tetragonal ordered Ge<sub>0.5</sub>Si<sub>0.5</sub>O<sub>2</sub> in I-4, #82
functional: DFT (PBEsol)
lattice parameter along the a axis: 4.992 Å
lattice parameter c: 7.449 Å
calculated density: 2.947 g/cm3
mean nearest-neighbour (NN) spacing: 1.649 Å